Simulation summary

According to r²SCAN+rVV10, a neutral Si vacancy in Zr2ZnSi [Amm2] (28-atom cell, from the pure elements) has a formation energy of 3.88 eV.

At the SOGGA level, the neutral V_{Pd} defect (site 5 of 5) in CrPd14Te [#123] (vs. pure elements, 32 atoms/cell) (remark: doubtful: it includes the strain energy of another functional's geometry) shows a formation energy of 1.49 eV.

At the r²SCAN+SOC level, the neutral Zr_{Hf} defect in Hf2ZrW3C6 [#12] (vs. pure elements, 24 atoms/cell) (remark: doubtful: it includes the strain energy of another functional's geometry) shows a formation energy of 0.10 eV.

According to r²SCAN+D3(BJ), the neutral Se_{Te} defect (site 1 of 3) in Cd5ZnSe3Te3 [#156] (vs. pure elements, 36 atoms/cell) has a formation energy of -0.52 eV.

At the SCAN+rVV10 level, the neutral In_{Pt} defect in Mg3RhPt2In3 [#157] (vs. pure elements, 54 atoms/cell) (remark: doubtful: it includes the strain energy of another functional's geometry) shows a formation energy of 1.19 eV.

At the DFT (LDA) level, a neutral Zn vacancy in Sc4IrCu2Zn [R-3m] (32-atom cell, from the pure elements) (remark: doubtful: it includes the strain energy of another functional's geometry) shows a formation energy of 1.70 eV.

According to hybrid DFT (HSE06), the neutral Y_{Ru} defect in Y4RuIr2 [#166] (vs. pure elements, 28 atoms/cell) (remark: doubtful: it includes the strain energy of another functional's geometry) has a formation energy of 2.08 eV.

According to DFT (r2SCAN), the neutral V_{Sr} defect (3-fold site) in Sr2HgPBi [#11] (vs. pure elements, 30 atoms/cell) has a formation energy of 4.41 eV.

According to DFT-PBEsol, the neutral V_{Ba} defect (next to 3 Rh) in Ba8Rh3Ag [#166] (vs. pure elements, 24 atoms/cell) has a formation energy of 2.87 eV.

At the vdW-DF2 level, a neutral V-on-Nb antisite in NbVO5 [C2] (28-atom cell, from the pure elements) shows a formation energy of 1.96 eV.

According to PET-OMAD-S (machine-learned potential), the neutral V_{Zr} defect (site 2 of 4) in Zr4Mo4CN7 [#6] (vs. pure elements, 32 atoms/cell) has a formation energy of 3.43 eV.

According to DFT-PBEsol, the neutral Sc_{i} defect in MgScZn3 [#11] (vs. pure elements, 40 atoms/cell) has a formation energy of 1.56 eV.

According to BLYP, a neutral W vacancy in WMoGe4 [Cmmm] (36-atom cell, from the pure elements) (remark: doubtful: it includes the strain energy of another functional's geometry) has a formation energy of 0.29 eV.

At the DFT-PBEsol level, the neutral Pd_{Cu} defect in ScPdCu [#63] (vs. pure elements, 36 atoms/cell) shows a formation energy of -0.75 eV.

At the DFT (r2SCAN) level, the neutral V_{W} defect in NbWSi2C4 [#156] (vs. pure elements, 32 atoms/cell) shows a formation energy of 1.97 eV.

At the DFT-PBEsol level, a neutral Ni vacancy (next to 3 In, 5 Ni and 3 Sn) in Ni6In2SnSb [P-6m2] (30-atom cell, from the pure elements) shows a formation energy of 0.88 eV.